We ran DFT-r2SCAN on V12Ge3Sb [Pmmm] (remark: the magnetic order is undecided) and found that its largest atomic moment is 0.17 μB, its magnetisation is 0.05 T, its size of the spin polarisation at Fermi level is 13 % and its lead of parallel spins over the best other order is 1 meV per magnetic atom.

When Cu2Mn3TiS8 [R-3m] is calculated with DFT-r2SCAN, the largest atomic moment is 3.60 μB, the magnetisation is 0.52 T, the size of the spin polarisation at Fermi level is 99 % and the lead of parallel spins over the best other order is 26 meV per magnetic atom.